Computed values

Calculations on a (11-20) film of PdAuSnSb (about 8 Å thick, with In for the outermost Sn) with HSE06 yield a calculated energy gap of 0.0 eV. Calculations on the Sb_As defect (site 5 of 6) in triclinic Ga5BAs6 (No. 1) (1 in 24) with HSE06 yield a calculated widest DOS gap near the Fermi level EF of 1.052 eV and a calculated gap between the highest occupied and lowest unoccupied levels of 1.052 eV.